First-principles data

compound, space group, system, theory, result
MgLi2I4, Cmmm, -, PET-OMAD-S+D3(BJ) (machine-learned potential), lowest q = 0 optical phonon frequency ν_opt (minus sign if imaginary) 53.37 1/cm
PtZn, Pm-3m, -, DFT (PBEsol), volumetric mass density 15.48 g/cm³; mean NN distance 2.628 Å; lattice parameter along the a axis 3.035 Å; ⟨d⟩ from the Zn site to its 8 NNs 2.628 Å
Nb3Co, Fm-3m, -, HSE06 hybrid DFT, N(E) within ~0.2 eV of EF 0.537 states/eV per atom; ⟨vF⟩ 3.409 10⁵ m/s; arithmetic mean of the Voigt and Reuss shear moduli 83.12 GPa; Young's modulus E in the Hill approximation 218.3 GPa; elastic stiffness coefficient c11 359.2 GPa; elastic stiffness coefficient c12 112.3 GPa
Ra2LuBiO6, C2/m, on the lattice of Ra2LaBiO6, HSE06 hybrid DFT, calculated minimum direct energy gap 2.328 eV